DFT results

We ran DFT-PBEsol on Co4B3 (space group C2/c, No. 15) (+1% [001] uniaxial strain) and found that its density of states within about 0.4 eV of the Fermi energy is 0.956 states/eV per atom, its spin polarization around the Fermi energy is -21.61 % and its largest single-site spin moment (m_max) is 0.300 Bohr magnetons.
When Hf3ZrN4 (space group C2/m) is calculated with DFT (r2SCAN), the density of states within about 0.2 eV of the Fermi energy is 0.302 states/eV per atom.
When InGaN2 (space group P-4m2, No. 115) (+1% [110] uniaxial strain) is calculated with PET-OMAD-S (machine-learned potential), the E_strained − E_unstrained is 0.502 meV atom⁻¹ and the uniaxial stress σ (positive in tension) is 1.204 GPa.
We ran DFT-PBEsol on AgInPI (space group R3m, No. 160) (fixed NaInPI cell) (remark: doubtful) and found that its avg. NN distance at the Ag site (6 neighbors) is 3.037 angstrom.